DFT results

With HSE06 (partly with r2SCAN force constants) + T-matrix and Boltzmann transport, we obtain for an Er-on-Ga substitution in beta-gallium sesquioxide (octahedral Ga site, neutral charge state, defect concentration 1 × 10²⁰ cm⁻³, directionally averaged) (remark: the same calculation in r2SCAN missed its lab check) a κph at 300 K for a 20 nm phonon-boundary scattering length of 4.96 W/(m K), a κph at 300 K for a 100 nm phonon-boundary scattering length of 7.28 W/(m K) and a κph at 300 K for a 1000 nm phonon-boundary scattering length of 10.4 W/(m K). Calculations on a F-on-C substitution in 4H-carborundum (4H polytype, hexagonal (h) C site, neutral, 1 unpaired electron, F relaxed off the site, averaged over directions) with HSE06 (partly with r2SCAN force constants) + T-matrix and Boltzmann transport (remark: the same calculation in r2SCAN missed its lab check; leaves out scattering by the defect's spin or reorientation; may not be converged in the phonon mesh; rough, as it's largely extrapolated to long waves; from a small supercell, whose images affect the defect strongly; rough, as a distortion around the defect is nearly unstable) yield a lattice thermal conductivity κL (300 K, 1e21 defects/cm³) of 58.2 W/(m K). With r2SCAN + T-matrix and Boltzmann transport, we obtain for substitutional S in cubic diamond (carbon) (neutral charge state) (remark: this method missed its lab check) a lattice thermal conductivity at 300 K for a defect concentration of 1 × 10¹⁷ cm⁻³ of 2310 W/(m K), a κph (T = 300 K, n_def = 1 × 10¹⁸ cm⁻³) of 2100 W/(m K), a lattice thermal conductivity κl (300 K, 1e19 defects/cm³) of 1300 W/(m K) and a lattice thermal conductivity at 300 K for a defect concentration of 1 × 10²⁰ cm⁻³ of 465 W/(m K). With HSE06 (partly with r2SCAN force constants) + T-matrix and Boltzmann transport, we obtain for a Sb-on-Ga substitution in IGZO [R3m] (ordered cell, q = +2, no phonon-electron scattering, n_def = 1e20 cm⁻³, isotropic average) (remark: the same calculation in r2SCAN missed its lab check on dopants that give free carriers; the defect's scattering is probably a little low; the real, disordered material conducts heat much less well) a κph at 300 K for a 20 nm phonon-boundary scattering length of 5.23 W/(m K), a κph at 300 K for a 100 nm phonon-boundary scattering length of 9.22 W/(m K) and a κph at 300 K for a 1000 nm phonon-boundary scattering length of 15.7 W/(m K). With HSE06 (partly with r2SCAN force constants) + T-matrix and Boltzmann transport, we obtain for substitutional Si in germanium (N_defect = 1E+20 cm-3, zero defect charge) (remark: the same calculation in r2SCAN missed its lab check) a κph at 300 K for a 20 nm phonon-boundary scattering length of 8.13 W/(m K), a κph at 300 K for a 100 nm phonon-boundary scattering length of 17.8 W/(m K) and a κph at 300 K for a 1000 nm phonon-boundary scattering length of 33.6 W/(m K). Calculations on O on P's site in zinc-blende InP [F-43m] (charge +1, no free-carrier scattering) with PBEsol (partly with r2SCAN force constants) + T-matrix and Boltzmann transport (remark: the same calculation in r2SCAN missed its lab check on dopants that give free carriers; the defect's scattering is probably a little low; the change in the bonds probably reaches beyond the atoms calculated) yield a lattice thermal conductivity at 300 K for a defect concentration of 1 × 10¹⁷ cm⁻³ of 51.1 W/(m K), a κph (T = 300 K, n_def = 1 × 10¹⁸ cm⁻³) of 50.7 W/(m K), a lattice thermal conductivity κl (300 K, 1e19 defects/cm³) of 47.5 W/(m K), a lattice thermal conductivity at 300 K for a defect concentration of 1 × 10²⁰ cm⁻³ of 33.6 W/(m K) and a lattice thermal conductivity κL (300 K, 1e21 defects/cm³) of 17.1 W/(m K). Calculations on a Fe-on-In substitution in indium monoarsenide (defect conc. 1E20/cm³, zero charge, 5 unpaired e⁻) with PBEsol (partly with r2SCAN force constants) + T-matrix and Boltzmann transport (remark: the same calculation in r2SCAN missed its lab check; leaves out scattering by the defect's spin or reorientation; the host's gap nearly or wholly closes in this functional) yield a κph at 300 K for a 20 nm phonon-boundary scattering length of 2.71 W/(m K), a κph at 300 K for a 100 nm phonon-boundary scattering length of 5.40 W/(m K) and a κph at 300 K for a 1000 nm phonon-boundary scattering length of 10.2 W/(m K). With r2SCAN + T-matrix and Boltzmann transport, we obtain for B in an interstitial position in zincblende GeSi (ordered approximant, net defect charge +1 e, 1×10²⁶ defects/m³, e-ph scattering omitted) (remark: this method missed its lab check on dopants that give free carriers; the real, disordered material conducts heat much less well) a lattice thermal conductivity at 300 K with defect scattering from force-constant changes only (defect mass neglected) of 81.4 W/(m K). Calculations on a Hf-on-Ga substitution in gallium monoarsenide (+1 charge state, excluding phonon scattering by free carriers) with r2SCAN + T-matrix and Boltzmann transport (remark: this method missed its lab check on dopants that give free carriers; the defect's scattering is probably a little low) yield a lattice thermal conductivity at 300 K for a defect concentration of 1 × 10¹⁷ cm⁻³ of 42.5 W/(m K), a κph (T = 300 K, n_def = 1 × 10¹⁸ cm⁻³) of 41.7 W/(m K), a lattice thermal conductivity κl (300 K, 1e19 defects/cm³) of 36.4 W/(m K), a lattice thermal conductivity at 300 K for a defect concentration of 1 × 10²⁰ cm⁻³ of 22.1 W/(m K) and a lattice thermal conductivity κL (300 K, 1e21 defects/cm³) of 8.66 W/(m K). Calculations on a Ge-on-Al substitution in aluminium nitride (1E20 defects/cc, defect charge +1, free-carrier scattering off) with HSE06 (partly with r2SCAN force constants) + T-matrix and Boltzmann transport (remark: the same calculation in r2SCAN missed its lab check on dopants that give free carriers; the defect's scattering is probably a little low) yield a lattice thermal conductivity perpendicular to the c axis at 300 K of 192 W/(m K) and a c-axis lattice thermal conductivity κL at 300 K of 186 W/(m K). With HSE06 (partly with r2SCAN force constants) + T-matrix and Boltzmann transport, we obtain for an Y-on-Hf substitution in m-hafnium(IV) oxide (1 × 10²⁰ defects per cm³ in the -1 charge state, phonon-carrier scattering not included, axes chosen so that a < b < c) (remark: the same calculation in r2SCAN missed its lab check on dopants that give free carriers; the defect's scattering is probably a little low; the host's anharmonic force constants fit less well than usual) a lattice thermal conductivity along the a axis at 300 K of 12.6 W/(m K), a b-axis lattice thermal conductivity κ_lat at 300 K of 13.4 W/(m K) and a phonon thermal conductivity normal to the (001) plane at 300 K of 10.7 W/(m K). With HSE06 (partly with r2SCAN force constants) + T-matrix and Boltzmann transport, we obtain for Fe in an interstitial position in rutile tin(IV) oxide (charge state +3, 5 unpaired electrons, free-carrier scattering neglected, defect concentration 1 × 10²⁰ cm⁻³, directionally averaged) (remark: the same calculation in r2SCAN missed its lab check on dopants that give free carriers; the defect's scattering is probably a little low; leaves out scattering by the defect's spin or reorientation) a lattice thermal conductivity at 300 K with defect scattering from force-constant changes only (defect mass neglected) of 26.5 W/(m K). Calculations on an In-on-Al substitution in α-aluminum(III) oxide [R3̄c] (defect charge q = 0, n_def = 1 × 10^20 cm^-3, orientation-averaged) with PBEsol (partly with r2SCAN force constants) + T-matrix and Boltzmann transport (remark: the same calculation in r2SCAN missed its lab check) yield a κph at 300 K for a 20 nm phonon-boundary scattering length of 10.8 W/(m K), a κph at 300 K for a 100 nm phonon-boundary scattering length of 16.3 W/(m K) and a κph at 300 K for a 1000 nm phonon-boundary scattering length of 22.8 W/(m K). Calculations on substitutional Ni in elemental silicon (N_defect = 1E+20 cm-3, zero defect charge) with r2SCAN + T-matrix and Boltzmann transport (remark: this method missed its lab check; the change in the bonds probably reaches beyond the atoms calculated; rough, as its electronic state depends on the k-points; rough, as an atom is too loosely held to be harmonic) yield a lattice thermal conductivity at 300 K with defect scattering from the mass difference only of 120 W/(m K) and a phonon thermal conductivity at 300 K with defect-induced force-constant changes but no mass difference of 42.9 W/(m K). Calculations on a Co-on-Al substitution in aluminium arsenide (q = -1, S = 3/2, without phonon–carrier scattering, n_def = 1×10²⁰ cm⁻³) with PBEsol (partly with r2SCAN force constants) + T-matrix and Boltzmann transport (remark: the same calculation in r2SCAN missed its lab check on dopants that give free carriers; the defect's scattering is probably a little low; leaves out scattering by the defect's spin or reorientation) yield a phonon thermal conductivity at 300 K with defect-induced force-constant changes but no mass difference of 59.5 W/(m K). Calculations on Se on O's site in bixbyite In2O3 [Ia-3] (neutral, 1e20 defects/cm³) with r2SCAN + T-matrix and Boltzmann transport (remark: this method missed its lab check) yield a κph at 300 K for a 20 nm phonon-boundary scattering length of 3.27 W/(m K), a κph at 300 K for a 100 nm phonon-boundary scattering length of 5.09 W/(m K) and a κph at 300 K for a 1000 nm phonon-boundary scattering length of 8.36 W/(m K).